Computed values

DFT-r2SCAN run on SiO2 (space group Fd-3m) finished: net spin moment = 0.00 μ_B/atom
DFT-PBEsol run on Pd2CdIn2 (space group P-3m1, no. 164), wavelength: 633, thickness: 10 finished: minimum plasma frequency over polarization directions = 6.30 eV, 633 nm reflectivity = 60 %, plasmonic figure of merit −ε′/ε″ at 633 nm = 0.34, CIELAB L* = 79, a* (CIE 1976 L*a*b*) = 4, b* = 2
DFT-r2SCAN run on BaAl2Te4 (space group I422) finished: enthalpy of formation = -1.07 eV/atom
DFT-r2SCAN run on Sc2Ni (space group I4/mcm, no. 140) finished: net spin moment = 0.34 μ_B/atom
r2SCAN+rVV10 run on lead metavanadate (PbV2O6) (space group C2/m, no. 12) finished: net spin moment = 0.00 μ_B/atom
r2SCAN+rVV10 run on SrZnBr4 (space group I-42m, no. 121) finished: density ρ = 4.23 g/cc, formation energy with respect to competing phases = 34 meV/atom, crystal binding energy relative to isolated atoms = 3.28 eV/atom
DFT-PBEsol run on BaPt (space group P63/mmc, no. 194) finished: net spin moment = 0.00 μ_B/atom
r2SCAN, of the electrons alone, at long wavelengths run on LiAgAs2Te4 (space group C2/m, no. 12) finished: optical anisotropy Δn = 1.182, refractive index n = 4.780